First-principles data

1. Au6 Ca3 Cu1 Ge4 (space group Imm2): r2SCAN total DOS at the Fermi energy calculated with SOC 0.34 per eV per atom
2. Ir7 Rh1 (space group Fm$\bar{3}$m): r2SCAN total DOS at the Fermi energy calculated with SOC 0.93 per eV per atom, SOC-corrected cohesive energy 6.26 eV per atom
3. Sr3LaPt8 (space group R3m): r2SCAN total DOS at the Fermi energy calculated with SOC 0.91 per eV per atom
4. Fe1 Pt2 (space group I4$_1$/amd): r2SCAN total DOS at the Fermi energy calculated with SOC 0.66 per eV per atom, SOC-corrected cohesive energy 5.25 eV per atom
5. Ba6 Br3 I1 Pt2 (space group C2/m): r2SCAN+rVV10 total DOS at the Fermi energy calculated with SOC 0.40 per eV per atom
6. As3 Ra1 (space group C2/m): r2SCAN+rVV10 total DOS at the Fermi energy calculated with SOC 0.04 per eV per atom
7. Ir3 Pd1 Si4 (space group Pm): r2SCAN total DOS at the Fermi energy calculated with SOC 0.20 per eV per atom
8. Fe3 Sc2 W1 (space group P6$_3$/mmc): r2SCAN total DOS at the Fermi energy calculated with SOC 0.83 per eV per atom, SOC-corrected cohesive energy 4.93 eV per atom
9. Ir1 Rh1 Sr6 (space group C2/m): r2SCAN+rVV10 total DOS at the Fermi energy calculated with SOC 0.61 per eV per atom
10. As1 Au5 Ca6 (space group Immm): r2SCAN total DOS at the Fermi energy calculated with SOC 0.43 per eV per atom
11. Fe2WGa (space group Fm-3m): r2SCAN total DOS at the Fermi energy calculated with SOC 0.39 per eV per atom
12. Bi3 Br4 Eu1 O4 (space group P4mm): r2SCAN+rVV10 total DOS at the Fermi energy calculated with SOC 0.24 per eV per atom
13. CoAuSb6 (space group C2/m): r2SCAN+rVV10 total DOS at the Fermi energy calculated with SOC 0.55 per eV per atom
14. Au1 Ba2 In5 (space group Cmcm): r2SCAN total DOS at the Fermi energy calculated with SOC 0.36 per eV per atom
15. Co1 Fe1 Sb4 (space group P2/m): r2SCAN total DOS at the Fermi energy calculated with SOC 0.20 per eV per atom
16. In3Sn3Se8 (space group R-3m): r2SCAN+rVV10 total DOS at the Fermi energy calculated with SOC 0.48 per eV per atom
17. Ga3 Ir4 La2 Sn1 (space group P$\bar{4}$m2): r2SCAN total DOS at the Fermi energy calculated with SOC 0.50 per eV per atom
18. Hf2CrMn3 (space group R-3m): r2SCAN total DOS at the Fermi energy calculated with SOC 0.57 per eV per atom, SOC-corrected cohesive energy 4.35 eV per atom
19. C18 Ru12 Th11 (space group I$\bar{4}$3m): r2SCAN total DOS at the Fermi energy calculated with SOC 0.34 per eV per atom
20. Cu6 Sb5 Sr2 (space group I4/mmm): r2SCAN total DOS at the Fermi energy calculated with SOC 0.22 per eV per atom
21. Ce1 N2 Pu1 (space group R$\bar{3}$m): r2SCAN total DOS at the Fermi energy calculated with SOC 0.87 per eV per atom
22. In1 Pd4 Sb12 (space group Im$\bar{3}$): r2SCAN+rVV10 total DOS at the Fermi energy calculated with SOC 0.53 per eV per atom
23. Bi2 Ca1 In1 (space group P4/mmm): r2SCAN+rVV10 total DOS at the Fermi energy calculated with SOC 0.38 per eV per atom
24. Ca4 Ge1 I5 (space group C2/m): r2SCAN+rVV10 total DOS at the Fermi energy calculated with SOC 0.44 per eV per atom
25. Al2 Fe9 Ta1 (space group P4/mmm): r2SCAN total DOS at the Fermi energy calculated with SOC 0.39 per eV per atom, SOC-corrected cohesive energy 4.76 eV per atom
26. Au4 Ru1 Sc5 (space group P4/mmm): r2SCAN total DOS at the Fermi energy calculated with SOC 0.54 per eV per atom
27. Hf3 Ir2 Sc1 (space group Pmc2$_1$): r2SCAN total DOS at the Fermi energy calculated with SOC 0.74 per eV per atom, SOC-corrected cohesive energy 6.66 eV per atom
28. As2 Au1 Hf6 (space group P$\bar{6}$2m): r2SCAN total DOS at the Fermi energy calculated with SOC 0.49 per eV per atom
29. Ga2 Ir1 La1 Ru1 (space group I$\bar{4}$m2): r2SCAN total DOS at the Fermi energy calculated with SOC 0.32 per eV per atom
30. Mn3 Pd12 Sn1 (space group P4/mmm): r2SCAN total DOS at the Fermi energy calculated with SOC 0.76 per eV per atom
31. Ag2 Au4 Zn3 (space group C2/m): r2SCAN total DOS at the Fermi energy calculated with SOC 0.23 per eV per atom
32. Ir1 Si2 (space group Fm$\bar{3}$m): r2SCAN total DOS at the Fermi energy calculated with SOC 0.28 per eV per atom, SOC-corrected cohesive energy 5.76 eV per atom